Computed values

[r2SCAN+rVV10] shorted capacitor of wurtzite Al0.67Sc0.33N (0001) on Pt(111) and under Nb-ended NbN(111), 8 cation planes thick, ordered alloy with zigzag chains of the rarer cation, fcc Pt and rock-salt NbN strained to fit the film, abrupt single-domain model, polarized toward the top interface, planes counted from the interface that the polarization points away from (remark: not checked against measurements; the top electrode is strained by up to 5.0%): mean cation Bader charge in cation plane 7 = 2.22 e, mean cation Bader charge in cation plane 8 = 1.69 e